Calculated properties

At the binary-encounter-Bethe (BEB) theory on Hartree-Fock orbitals with an ωB97M-V threshold level, gaseous C2H5 (name: ethyl radical) (remark: not checked against measurements) shows a 70 eV total electron ionisation (EI) cross-section of 5.76 Å², a 100 eV total electron ionisation (EI) cross-section of 5.59 Å², a 200 eV total electron ionisation (EI) cross-section of 4.39 Å², a 500 eV total electron ionisation (EI) cross-section of 2.55 Å² and a 1000 eV total electron ionisation (EI) cross-section of 1.54 Å². At the rev-vdW-DF2//r2SCAN+rVV10 level, the etch step (*O)2SiF2 + COF2(g) → (*O)SiF3 + *OCOF (COF2 breaking the Si-O back bond) on amorphous SiO2 surface with 4.1 fluorine atoms per square nanometer (cleavage of the 1.61 Å bond of the Si initially coordinated by F at 1.56 and 1.58 Å and O at 1.60 and 1.61 Å, cell area 1.45 nm²) (remark: r2SCAN+rVV10 missed its lab check on barriers; one patch of a glass that a learned potential made; one site of one small amorphous model; the surface is metastable, as it has a lower form) shows an Ea (from the adsorbed state) of 1.66 eV, a transition state energy ETS referenced to the free reactants of 1.36 eV, an Ea,rev of 1.45 eV and an effective activation energy Ea,eff (greatest rise from any state to any later state) of 1.66 eV. According to BEEF-vdW on rev-vdW-DF2 geometries, an ordered monolayer of the carboxylic acid C9H18O2 (R-COOH → RCOO* + H*, R = octyl, H* on a surface anion) on pristine (-111) facet of monoclinic-phase HfO2 (packing density 2.29 molecules/nm², 1 per supercell) (remark: not checked against measurements) has a SAM formation energy per molecule vs the unfunctionalized surface and gas-phase precursor (negative if exothermic) of -2.44 eV. According to harmonic transition-state theory on r2SCAN+rVV10//rev-vdW-DF2, the dissociation step Zn(C2H5)(a) → Zn(a) + C2H5(a) on iridium (111) (remark: the same calculation in rev-vdW-DF2 missed its lab check on barriers; no saddle, as the path falls straight to the products) has a 200 °C forward rate constant, log10(k/s⁻¹) of 10.1, a 300 °C forward rate constant, log10(k/s⁻¹) of 10.2, a 400 °C forward rate constant, log10(k/s⁻¹) of 10.3 and a log10 of the site-normalized backward rate constant in s⁻¹ at unit coverages, 300 °C of 9.2. According to rev-vdW-DF2//r2SCAN+rVV10, the reaction Ru(tmm)(CO)3 → Ru(tmm)(CO)2* + CO* (Ru(tmm)(CO)3 = tricarbonyl(trimethylenemethane)ruthenium) at a full inhibitor layer of trimethoxy(propyl)silane (bound by Si(nPr)(OMe)3 → SiC6H15O3* + ½ H2; 1.8 per nm²), less one molecule per cell, on bare platinum(111) (1.67 nm² supercell) (remark: not checked against measurements) has a ΔETS (vs. separated reactants) of -2.81 eV, an activation barrier relative to the adsorbed state of 0.33 eV, a transition-state destabilization by the inhibitor (positive if raised), inhibited minus uninhibited surface at their respective best sites of 0.18 eV and a ΔEr for forming the adsorbed products from the non-interacting reactants of -3.06 eV. At the r2SCAN level, a freestanding 1.21 nm thick membrane with (110) surface orientation, made of NiAl (nickel monoaluminide) (Pm-3m, No. 221) (6 atomic layers thick, top surface covered by an ordered nitrogen overlayer at 8.6 atoms nm⁻², T = 300 K, current ∥ [1-10]) (remark: not checked against measurements; the adsorbed layer is unstable against desorbing as molecules) shows a ballistic Landauer conductance per unit width at μ − EF = -0.2 eV of 8.18 G₀/nm, a ballistic Landauer conductance per unit width at μ − EF = -0.1 eV of 8.07 G₀/nm, a ballistic Landauer conductance per unit width at μ − EF = +0.1 eV of 8.17 G₀/nm and a ballistic Landauer conductance per unit width at μ − EF = +0.2 eV of 7.52 G₀/nm. According to r2SCAN, an O atom (bonded to 2 In and 2 Zn at 1.95 to 2.32 Å) in a-In–Ga–Zn–O with cation ratio In:Ga:Zn = 4:2:3 (melt-quench model no. 5, without defects) (remark: such values missed their lab check; a learned potential made the glass) has a ¹⁷O C_Q of 1.88 MHz and an electric-field-gradient (EFG) asymmetry η of 0.82. According to PBE0-D3(BJ), the gas-phase reaction HCOOH → H2O + CO has a magnitude of the imaginary vibrational wavenumber at the saddle point of 1658 1/cm, a r(C···H) of the scissile bond in the transition structure of 1.16 Å, a r(C···O) of the scissile bond in the transition structure of 1.846 Å and a forming O-H bond distance at the TS of 1.394 Å. At the r2SCAN level, Al impurity at the fcc Cu Σ9[1-10](111)/(-1-15) asymmetric tilt grain boundary (most favorable segregation site, 1 solute per 1.00 nm²) shows a minimum Al-Cu distance from the solute of 2.53 Å, an Al solute charge from Bader analysis of 1.52 e and a Voronoi volume of the Al solute of 12.8 Å^3. According to PBEsol, tetragonal (P42/nmc) ZrO2 with Sc on 6.25% of the cation sites, compensating vacancies on 1.56% of the O sites and uncompensated vacancies on 3.12% of the O sites (stress-free, one quasi-random Zr30Sc2O61 cell) (remark: not checked against measurements) has a shortest edge length of the pseudo-cubic unit cell of 5.061 Å, a second-longest pseudocubic lattice parameter of 5.062 Å and a longest pseudocubic lattice constant of 5.148 Å. According to HISS, Sn on Zn's site with added H near the interface of amorphous Al2O3 on amorphous InGaZn4O7 (2.3 Å into the amorphous InGaZn4O7 from interface 1) (remark: one site in one model; not checked against measurements) has a passivation reaction energy at the midgap Fermi level of amorphous InGaZn4O7, chemical potential set by H2 molecules (negative if exothermic) of -1.19 eV. At the CCSD(T)//ωB97X-D3(BJ) level, the gas-phase dissociation Ge(OH)(OiPr) → Ge(OiPr) + OH (remark: not checked against measurements) shows a BDE at 0 K of 4.56 eV. According to ωB97M-V/SMD//B3LYP-D4 with no outer waters, the aqueous conversion of [PbCl3]⁻ (trigonal pyramidal, singlet) to [PbCl3(H2O)]⁻ (seesaw, singlet) (balanced with H2O(l)) (remark: not checked against measurements) has a standard Gibbs free energy change at 25 °C of 24.8 kJ/mol. According to RPBE-D3//r2SCAN+rVV10, AlMe2Cl adsorbed on Si(100)-(2×1), with one OH and one H on each dimer, and every OH on the same side of the row (coverage 0.85 per nm², intact) (remark: not checked against measurements; counts from the monomer, though the vapour can be largely dimers) has an adsorption energy E_ads (negative = exothermic) of -1.32 eV. At the ωB97M-V/SMD//B3LYP-D4 level, the aqueous-phase oxidation of Si(OH)3-SiH2OH (a model cluster for silicon) by HO2⁻ at the Si-Si bond (1 M etchant, +3 explicit H2O, multi-step oxidation) (remark: this method missed its lab check; the change with temperature is unreliable; rough, as its top isn't a saddle) shows a ΔG‡ at 80 °C (maximum rise in G from the reactants or any prior minimum) of 26.9 kJ/mol and a log10(k_Eyring/s⁻¹) per bond at 80 °C with 1 mol/L etchant of 8.9. At the binary-encounter-Bethe (BEB) theory on Hartree-Fock orbitals with an ωB97M-V threshold level, gaseous BH2I (name: iodoborane) (remark: not checked against measurements) shows a ⟨σ_ion v⟩ for Maxwellian electrons at kT_e = 2 eV of 3.4e-16 m³/s, a ⟨σ_ion v⟩ for Maxwellian electrons at kT_e = 3 eV of 2.5e-15 m³/s, a ⟨σ_ion v⟩ for Maxwellian electrons at kT_e = 5 eV of 1.5e-14 m³/s and a ⟨σ_ion v⟩ for Maxwellian electrons at kT_e = 10 eV of 6.7e-14 m³/s. At the PBE0-D3(BJ)/SMD//B3LYP-D4 level, aqueous Si–N hydrolysis (cluster: Si(CH3)2(NH2)-NHSiH3, model for: SiCN, reagent: H2O, assisting species: H3PO4) (3 additional explicit water molecules, 1 M etchant, associative mechanism) (remark: this method missed its lab check) shows a relative Gibbs energy of the pre-reactive complex (25 °C, separated reactants as zero) of -27.2 kJ/mol, a Gibbs free energy of the first transition state (Si-O bond formation) relative to the separated reactants at 25 °C of 16.6 kJ/mol, a free energy of intermediate 1 (adduct) at 25 °C with respect to the separated reactants of 3.2 kJ/mol, a Gibbs free energy change from the isolated reactants to the second transition state (involving 2 H transfers) at 25 °C of 16.7 kJ/mol, a relative free energy at 25 °C of the adduct formed as the second intermediate, with the sum of the isolated reactants set to zero of -31.6 kJ/mol and a ΔG(separated reactants → Si-N cleavage TS3) at 25 °C of -19.0 kJ/mol. According to HSE06 on r2SCAN geometries, an O atom (bonded to 2 In and 1 Ga at 1.86 to 2.19 Å) in amorphous InGaZnO4 of low density (5.24 g/cm³) (defect-free, quenched sample 8) (remark: such values missed their lab check; a learned potential made the glass) has a ¹⁷O C_Q of 4.25 MHz. At the r2SCAN level, a Ga atom (bonded to 4 O; 3.05 Å from the defect) at an O vacancy holding two H (charge 0; as two H on metals; the missing O was bonded to 2 In, 1 Ga and 1 Zn; nearest metals Zn at 1.9 Å, Ga at 2.1 Å, In at 2.5 Å, In at 3.1 Å and In at 3.6 Å) in a-In–Ga–Zn–O with cation ratio In:Ga:Zn = 3:2:1 (remark: not checked against measurements; a learned potential made the glass; with the core hole its sign may differ) shows an initial-state Ga 1s core-level binding energy shift relative to the Ga average in the defect-free film of -0.19 eV and a Ga 1s BE shift (initial state only, same atom, defective minus pristine) of -0.09 eV. According to r2SCAN-D4//ωB97X-D3(BJ), the removal of one fluorine atom from an isolated HfF4(NH3) molecule to leave HfF3(NH3) (remark: not checked against measurements) has a BDE at 0 K of 7.00 eV. At the HSE06 on r2SCAN+rVV10 geometries level, a 180°-twisted heterobilayer of SnS2 atop HfS2 with the stacking sequence AbC AcB (sites labeled bottom to top, uppercase for anions and lowercase for cations, strained to the same lattice parameter) (remark: not checked against measurements) shows a VBM at Γ relative to the vacuum level above of -7.059 eV, a layer-projected weight of the valence band maximum (VBM) on layer 1 from the bottom of 99 %, a layer-projected weight of the valence band maximum (VBM) on layer 2 from the bottom of 1 %, a CBM energy at the M point referenced to the top-surface vacuum level of -4.936 eV, a projected weight of the lowest-energy conduction band state on layer 1 from the bottom of 12 % and a projected weight of the lowest-energy conduction band state on layer 2 from the bottom of 88 %. At the B2GP-PLYP-D3(BJ)//ωB97X-D3(BJ) level, the removal of one sulfur atom from an isolated SnS2 molecule to leave SnS (remark: not checked against measurements) shows a BDE at 0 K of 2.29 eV. According to r2SCAN, Au3In (Pmmn) (with the a axis shorter than b) (remark: not checked against measurements) has an a-axis ρ₀λ figure of merit in the constant-mean-free-path approximation of 8.38 ×10⁻¹⁶ Ω m², a ρ₀λ product along b (constant mean free path approximation) of 9.36 ×10⁻¹⁶ Ω m², a ρ₀λ product along c (constant mean free path approximation) of 10.8 ×10⁻¹⁶ Ω m² and a direction-averaged ρ₀λ product (constant mean free path approximation) of 9.40 ×10⁻¹⁶ Ω m². According to CCSD(T)//PBE0-D3(BJ), the gas-phase reaction CH2C(OH)CHCO → CH2CCCO + H2O (remark: not checked against measurements) has an enthalpy change for the reaction at 298 K of 138.9 kJ/mol. According to r2SCAN-D4//PBE0-D3(BJ), the gas-phase reaction ZrCl(NMe2)3 → Zr(NMe2)3 + Cl (remark: not checked against measurements) has a bond dissociation enthalpy, ΔH_298 of 524.5 kJ/mol. At the HSE06 level, the V_{O}-V_{Mg} associate in MgO (magnesium monoxide) (charge -1, spin 1/2, about C4v symmetry, nucleus: O with 6 Mg at 2.09 to 2.11 Å, 6.33 Å from the atom with the most spin, mean of 4 alike) shows an isotropic hyperfine parameter a for ¹⁷O of -1.29 MHz, a ¹⁷O anisotropic HFCC A_aniso (A∥ = A_iso + 2A_aniso) of -0.12 MHz, an electric quadrupole interaction constant eQV_zz/h of O-17 of 0.10 MHz and a Voronoi spin population of the atom of 0.001 electrons. According to r2SCAN-D4//ωB97X-D3(BJ), gaseous CdCl2 (name: cadmium dichloride) (remark: not checked against measurements) has an adiabatic ionisation energy of 10.88 eV, an EA_v of 0.65 eV, an AEA of 1.62 eV and a vertical detachment energy of the anion of 2.68 eV. At the r2SCAN-D4//ωB97X-D3(BJ) level, the gas-phase dissociative ionization e⁻ + SiF(NMe2)2 → Si(NMe2)2⁺ + F + 2 e⁻ (remark: not checked against measurements) shows a thermodynamic energy threshold E_thr at 0 K of 12.12 eV. According to CCSD(T)//PBE0-D3(BJ), the gas-phase reaction TeMe2 + NH3 → TeMe(NH2) + CH4 (remark: not checked against measurements; the barrier from the reactants' complex may be much higher) has a one-step activation enthalpy at 298 K relative to the separated reactants of 282.0 kJ/mol. At the RPBE//rev-vdW-DF2 level, loss of one Cl atom from adsorbed SiBr2Cl to the surface, forming SiBr2* and Cl*, on Si-terminated Mo5Si3(110) (remark: further bonds break past the saddle) shows a reaction barrier measured from the adsorbed reactant of 0.59 eV. According to PBEsol ΔSCF on r2SCAN+rVV10 geometries, an O atom (in ClMoO2; bonded to Mo, and to 3 Mo of the surface; one of 2 alike) of reacted MoO2Cl2 (split into ClMo (on Mo), 2 × O (on Mo) and Cl (on Mo)) on clean (110) surface of molybdenum (surface coverage 0.89 nm⁻²) (remark: not checked against measurements; other products may be lower) has an O 1s CLS vs. Mo-bonded O in gas-phase MoO2Cl2 (WF of the adsorbate-free surface added) of -2.90 eV. According to ωB97M-V//ωB97X-D3(BJ), the gas-phase dissociation As(O)H⁻ → AsO + H⁻ (remark: not checked against measurements) has a ΔE of dissociation at 0 K of 3.03 eV.